Computed values

According to r2SCAN+SOC, the (100) surface of Zr2Ta2WC5 (C2/m) (9.2 Å film) has an E_vac − E_F of 4.3 eV.

According to r²SCAN, the (100) surface of AuAg2Sn (I-4m2) (8.6 Å film) has an E_vac − E_F of 4.4 eV.

According to DFT-LDA, a (10-10) film of Sr2CaAg6 (about 7 Å thick ({11-20} on the underlying hexagonal axes), with Cd for the outermost Ag) has an E_vac − E_F of 3.7 eV.

At the r²SCAN level, a ScPd6Ga2(110) slab (C2/m) (d_slab = 7.7 Å) shows an E_vac − E_F of 4.6 eV.

According to r2SCAN+SOC, a Zr4ZnGaC2(11-20) slab (P-6m2) (d_slab = 4.9 Å) has an E_vac − E_F of 3.2 eV.

According to BEEF-vdW, a BaZn2Si2(100) slab (I4/mmm) (d_slab = 6.7 Å) has an E_vac − E_F of 3.8 eV.

According to r²SCAN, a CoPt2Cu(11-20) slab (R3m) (d_slab = 5.3 Å) has an E_vac − E_F of 5.0 eV.

At the optPBE-vdW level, the (001) surface of Sr3Au2Ge2 (C2/m) (7.2 Å film) shows an E_vac − E_F of 3.1 eV.

At the TPSS level, an atomically thin sheet of PoSbBr (P3m1) (3-layer slab) (remark: doubtful) shows an E_vac − E_F of 6.3 eV.

According to HISS, a Pd3Se(100) slab (Cmcm) (d_slab = 3.8 Å) (remark: doubtful) has an E_vac − E_F of 4.5 eV.

According to DFT-LDA, a SrNbO3(11-20) slab (R-3c) (d_slab = 5.7 Å) has an E_vac − E_F of 2.6 eV.

According to r²SCAN, a thin film exposing the (100) face of CaZn2GaSi (~8 Å thick, indexed on the ordered crystal's axes, outermost Ca replaced by Ba) has an E_vac − E_F of 3.3 eV.

According to vdW-DF2, a Zr2Mo3Ge4(010) slab (P21/c) (d_slab = 10.2 Å) has an E_vac − E_F of 3.6 eV.

According to EV93, the (100) surface of Mg2Sn5 (P4/mbm) (10.4 Å film) has an E_vac − E_F of 3.5 eV.

According to GAM, the (010) surface of ZrGe (Cmcm) (20.1 Å film) has an E_vac − E_F of 3.3 eV.

At the r2SCAN+rVV10 level, a Sr2Pd4P3(100) slab (I-4m2) (d_slab = 4.2 Å) shows an E_vac − E_F of 3.9 eV.

At the r²SCAN level, a Nb5WMn4(110) slab (P4/mmm) (d_slab = 4.3 Å) shows an E_vac − E_F of 4.3 eV.

According to r²SCAN, a VS(110) slab (Pnma) (d_slab = 5.5 Å) (remark: doubtful) has an E_vac − E_F of 4.2 eV.

According to HSE, the (10-11) surface of Ta3Nb4Co6 (R-3m) (12.6 Å film) has an E_vac − E_F of 4.2 eV.

According to vdW-DF2, a thin film exposing the (001) face of MoCo2 (~8 Å slab cut parallel to the {0001} planes of the hexagonal parent structure) has an E_vac − E_F of 5.1 eV.

According to r²SCAN, a CoNiZn2(110) slab (Fm-3m) (d_slab = 6.0 Å) (remark: doubtful) has an E_vac − E_F of 4.7 eV.

According to HSE, a PtNiCu2Al6(010) slab (Cm) (d_slab = 6.2 Å) has an E_vac − E_F of 4.7 eV.

At the SG4 level, a CaBi(10-10) slab (P63/mmc) (d_slab = 4.2 Å) (remark: doubtful) shows an E_vac − E_F of 2.6 eV.

At the HSE level, a Mn6CN2(11-20) slab (P-31m) (d_slab = 7.1 Å) (remark: doubtful) shows an E_vac − E_F of 3.2 eV.

At the vdW-DF-cx level, a BaAu2ZnIn(100) slab (I-4m2) (d_slab = 4.5 Å) shows an E_vac − E_F of 2.7 eV.

According to HSEsol, a Zr2InN(001) slab (Cmcm) (d_slab = 4.6 Å) has an E_vac − E_F of 3.5 eV.

At the r²SCAN level, a Mg5Zn(110) slab (P4/mmm) (d_slab = 8.9 Å) shows an E_vac − E_F of 3.8 eV.

According to vdW-DF2, a CrAs2(100) slab (C2/m) (d_slab = 15.3 Å) has an E_vac − E_F of 4.8 eV.

According to GGA-PBEsol, a thin film exposing the (110) face of ZrPtZnIn (ca. 9 Å thick, outermost indium exchanged for cadmium) has an E_vac − E_F of 4.4 eV.

According to GGA-PBEsol, a La2NiAgZn(001) slab (P21/m) (d_slab = 13.8 Å) has an E_vac − E_F of 3.0 eV.

At the r2SCAN+SOC level, a Ta2V2C3(001) slab (C2/m) (d_slab = 14.9 Å) shows an E_vac − E_F of 3.8 eV.

According to GGA-PBEsol, a Nb3Ru4Cu(100) slab (I4/mmm) (d_slab = 6.6 Å) has an E_vac − E_F of 4.7 eV.